{"formula": "BiCuOSe", "sg": "P4/nmm", "case": "(102) surface", "xc": "r2SCAN", "surface formation energy [J/m2]": 0.46}
{"formula": "wurtzite ZnSe", "sg": "P63mc", "xc": "HSE06", "magnetic moment per atom [μB per atom]": 0.00}
{"formula": "Ca2 Ga6 O11", "sg": "Pnnm", "xc": "PBE0", "static relative permittivity": 15.1}
{"formula": "Ag1 Ga1 Hg2 S2 Se2", "sg": "Cm", "xc": "HSEsol", "magnetic moment per atom [μB per atom]": 0.00}